Simulation summary

r²SCANh gives Ga₂₄Si₅CO₄₈ in P2/m a volume of 10.4 Å³ per atom.

r2SCAN gives the (121) surface of HfZr5Si4 in P4/m a work function of 3.72 eV.

RPBE gives the Ni₂HfSi (101) surface in Pnma (slab: large) an adsorption energy of H by RPBE of -0.453 eV, an adsorption energy of CO by RPBE of -1.45 eV and an adsorption energy of H less that of CO by RPBE of 0.99 eV.

r²SCAN+rVV10 predicts that the CsEr₂Ag₃Te₅ (150) surface in Cmcm has a surface energy of 0.44 J/m².

the study of a defect (r²SCAN, against HSE06's band edges) predicts that the As interstitial in InGa₃O₆ in P-1 has a defect's formation energy in mid-gap, under the growth that favours it of 1.77 eV and an interstitial's formation energy in mid-gap, from its element of 1.77 eV.

r2SCAN predicts that ScPt2Si in Cmcm has a bulk modulus of 189 GPa.

HSE06 predicts that SrPd3O6 in Cmmm has a calculated least direct gap of 1.08 eV.

r²SCAN+rVV10 predicts that the HgBeTe₂ (110) surface in I-42d has a semilocal electron affinity of 3.80 eV and a semilocal ionisation energy of 5.19 eV.

HSE06 gives Al₂SeO₆ in Pnnm a calculated least direct gap of 5.08 eV, a density of 4.51 g/cm³ and an energy above competing phases of 53 meV/atom.

HSE06 predicts that Sr3Al2O6 in R-3m has a volume of 15.3 Å³ per atom.

r2SCAN gives CaHfN₂ in R-3m a volume of 13.0 Å³ per atom.

r2SCAN gives Zr₂TiO₆ in Pbcn a calculated least direct gap of 3.91 eV.

r2SCAN predicts that TiPd₂Al₃ in P4/mmm has a density of 6.36 g/cm³, an energy above competing phases of 29 meV/atom, a cohesive energy of 4.69 eV/atom and a states at Fermi level of 0.38 per eV per atom.

DD-r²SCANH predicts that Pr₂O₂Te in I4/mmm (remark: 4f levels left out) has an excess of the least direct gap over the band gap by DD-r2SCANH of 0.61 eV.

PBEsol gives ScHf₆N in C2/c a volume of 19.5 Å³ per atom.

r2SCAN gives La₄As₃ in I-43d a volume of 28.0 Å³ per atom.

r2SCAN predicts that a neutral vacancy on the N sublattice in YWN₃ in C2/c (at the N-rich extreme) has a formation energy of 3.29 eV.

r²SCANh predicts that Ba7BeSn12O32 in Cm has a formation energy of -2.23 eV per atom.

r2SCAN gives Sc₄InN₃ in P6₃/mmc a formation energy of -1.78 eV per atom.

HSE06 predicts that Ca₃CoScO₆ in R-3c has a calculated least direct gap of 4.66 eV.

r2SCAN predicts that the Sr₂PbN₂ (110) surface in P4₂/mbc has a work function of 2.96 eV.

HSE06 gives CuHg₂BS₄ in I-4 a calculated least direct gap of 1.25 eV.

r²SCAN+rVV10 predicts that the Na₂PdF₄ (001) surface in P2₁/c (remark: about 0.6 eV more on a face of like energy) has a semilocal electron affinity of 3.47 eV and a semilocal ionisation energy of 5.20 eV.

r2SCAN gives Zr₂BeSi in Amm2 a net magnetic moment of 0.00 μB per atom.